Simulation summary

Formula & Space group & System & Theory & Remark & Result \\
\hline
Zr3As2 & - & (001) film, about 10 Å thick, with Ta for the outermost Zr & HSEsol & - & density of states N(E) averaged over approximately E$_F$ ± 0.2 eV 0.489 states/eV per atom \\
Pt$_3$Au(110) slab & Pmmm & 6.9 Å film & HSE06 hybrid DFT & doubtful & density of states N(E) averaged over approximately E$_F$ ± 0.2 eV 0.740 states/eV per atom \\
LaCo$_2$Ga$_5$(100) slab & Immm & 4.0 Å film & DFT (PBEsol) & - & density of states N(E) averaged over approximately E$_F$ ± 0.2 eV 0.724 states/eV per atom \\
Mn2ZnGa & Fm-3m & (110) surface, 4.1 Å film & r2SCAN meta-GGA & - & density of states N(E) averaged over approximately E$_F$ ± 0.2 eV 0.603 states/eV per atom; maximum spin magnetic moment on a single atom 4.128 Bohr magnetons \\
InSn$_2$Sb(110) slab & I$\bar{4}$2d & 9.3 Å film & HSE06 hybrid DFT & - & density of states N(E) averaged over approximately E$_F$ ± 0.2 eV 0.105 states/eV per atom \\
WCr$_2$ & - & slab cut parallel to the (001) plane, about 13 Å thick, with V for the outermost Cr & DFT-LDA & - & density of states N(E) averaged over approximately E$_F$ ± 0.2 eV 1.053 states/eV per atom; spin polarization around the Fermi energy 5.25 %; maximum spin magnetic moment on a single atom 1.009 Bohr magnetons \\
CoNi$_2$Cu$_2$Al$_5$(110) slab & P4mm & 6.1 Å film & DFT (PBEsol) & doubtful & density of states N(E) averaged over approximately E$_F$ ± 0.2 eV 0.500 states/eV per atom \\
Ti$_5$In(10$\bar{1}$0) slab & P$\bar{6}$2m & 17.5 Å film & r2SCAN meta-GGA & - & density of states N(E) averaged over approximately E$_F$ ± 0.2 eV 1.113 states/eV per atom \\
CrRh & P4/mmm & (110) surface, 7.4 Å film & r2SCAN+rVV10 & - & density of states N(E) averaged over approximately E$_F$ ± 0.2 eV 1.164 states/eV per atom; spin polarization around the Fermi energy 55.63 %; maximum spin magnetic moment on a single atom 3.729 Bohr magnetons \\
TiNi3Al4 & I4/mmm & (100) surface, 7.7 Å film & DFT (PBEsol) & - & density of states N(E) averaged over approximately E$_F$ ± 0.2 eV 0.927 states/eV per atom; spin polarization around the Fermi energy 0.93 %; maximum spin magnetic moment on a single atom 0.103 Bohr magnetons \\
La$_2$Rh$_2$Au & Cmmm & - & HSE06 hybrid DFT & - & density of states N(E) averaged over approximately E$_F$ ± 0.2 eV 0.439 states/eV per atom \\
UNI & P4/nmm & freestanding sheet, 2 layers & BEEF-vdW & doubtful & density of states N(E) averaged over approximately E$_F$ ± 0.2 eV 1.314 states/eV per atom; spin polarization around the Fermi energy 100 % \\
RhCu$_3$Al$_6$(11$\bar{2}$0) slab & P3m1 & 6.2 Å film & DFT (PBEsol) & doubtful & density of states N(E) averaged over approximately E$_F$ ± 0.2 eV 0.364 states/eV per atom \\
MgZrNi$_2$ & - & slab cut parallel to the (010) plane, about 10 Å thick (on the ordered crystal's own axes), with Cd for the outermost Mg & DFT (PBEsol) & - & density of states N(E) averaged over approximately E$_F$ ± 0.2 eV 0.801 states/eV per atom \\
TiW$_2$AgAl$_5$ & Fmm2 & - & WC & - & density of states N(E) averaged over approximately E$_F$ ± 0.2 eV 0.748 states/eV per atom \\
Sc$_4$GaC$_2$Bi & P$\bar{6}$m2 & - & HSE06 hybrid DFT & - & density of states N(E) averaged over approximately E$_F$ ± 0.2 eV 0.209 states/eV per atom \\
Hf$_2$IrSi$_2$(100) slab & P4/mbm & 12.4 Å film & DFT-LDA & - & density of states N(E) averaged over approximately E$_F$ ± 0.2 eV 0.356 states/eV per atom \\
Ti$_3$MoIr(001) slab & Cmcm & 8.8 Å film & DFT (PBEsol) & - & density of states N(E) averaged over approximately E$_F$ ± 0.2 eV 0.883 states/eV per atom \\
Y$_6$AlSb$_2$(10$\bar{1}$0) slab & P$\bar{6}$2m & 21.2 Å film & DFT (PBEsol) & - & density of states N(E) averaged over approximately E$_F$ ± 0.2 eV 1.489 states/eV per atom \\
Ti4MoC4 & I4/m & - & DFT (PBEsol) & - & density of states N(E) averaged over approximately E$_F$ ± 0.2 eV 0.454 states/eV per atom \\
ZrTiGeSi3 & C2 & (100) surface, 4.3 Å film & r2SCAN meta-GGA & - & density of states N(E) averaged over approximately E$_F$ ± 0.2 eV 0.402 states/eV per atom \\
Hf$_2$Co$_2$In(100) slab & P4/mbm & 7.1 Å film & r2SCAN meta-GGA & - & density of states N(E) averaged over approximately E$_F$ ± 0.2 eV 0.743 states/eV per atom \\
RhNi$_4$ & I4/m & - & DFT (PBEsol) & - & density of states N(E) averaged over approximately E$_F$ ± 0.2 eV 1.402 states/eV per atom; spin polarization around the Fermi energy -51.17 %; maximum spin magnetic moment on a single atom 0.729 Bohr magnetons \\
Y$_2$IrSi$_2$(010) slab & C2/m & 6.3 Å film & DFT (PBEsol) & - & density of states N(E) averaged over approximately E$_F$ ± 0.2 eV 0.827 states/eV per atom \\
Co$_3$PtNi$_2$ & C2/m & - & N12 & - & density of states N(E) averaged over approximately E$_F$ ± 0.2 eV 1.219 states/eV per atom; spin polarization around the Fermi energy -75.50 %; maximum spin magnetic moment on a single atom 1.704 Bohr magnetons \\
MgY$_2$Rh$_3$(10$\bar{1}$0) slab & P$\bar{3}$m1 & 12.1 Å film & r2SCAN meta-GGA & doubtful & density of states N(E) averaged over approximately E$_F$ ± 0.2 eV 0.357 states/eV per atom \\
AuAg5 & P4/mmm & (110) surface, 6.1 Å film & DFT (PBEsol) & - & density of states N(E) averaged over approximately E$_F$ ± 0.2 eV 0.328 states/eV per atom \\
CoCu5Al & R3m & - & r2SCAN meta-GGA & - & density of states N(E) averaged over approximately E$_F$ ± 0.2 eV 0.404 states/eV per atom; spin polarization around the Fermi energy -28.02 %; maximum spin magnetic moment on a single atom 1.974 Bohr magnetons \\
Ba8CuGa2 & C2/m & (110) surface, 10.8 Å film & r2SCAN meta-GGA & - & density of states N(E) averaged over approximately E$_F$ ± 0.2 eV 1.177 states/eV per atom \\
TiCrIrZn & F-43m & (110) surface, 4.3 Å film & DFT-LDA & - & density of states N(E) averaged over approximately E$_F$ ± 0.2 eV 0.890 states/eV per atom; spin polarization around the Fermi energy -6.66 %; maximum spin magnetic moment on a single atom 2.877 Bohr magnetons \\
IrGaGe2 & Cmcm & (110) surface, 10.7 Å film & OFR2 & - & density of states N(E) averaged over approximately E$_F$ ± 0.2 eV 0.285 states/eV per atom \\
Ti4NiGaN2 & P-6m2 & (11-20) surface, 5.9 Å film & r2SCAN meta-GGA & - & density of states N(E) averaged over approximately E$_F$ ± 0.2 eV 0.609 states/eV per atom \\